DFT results

LaPt₄B in P6/mmm; DFT (r2SCAN); resistivity times mean free path along worst axis 42.3 ×10⁻¹⁶ Ω m²
La₂Pd₂Sn in P4/mbm; DFT (r2SCAN); states at the Fermi level per eV per atom of its element (La 5d) 0.64; states at the Fermi level per eV per atom of its element (La 4f) 0.084; states at the Fermi level per eV per atom of its element (Pd 4d) 0.11; states at the Fermi level per eV per atom of its element (Sn 5s) 0.031; states at the Fermi level per eV per atom of its element (Sn 5p) 0.42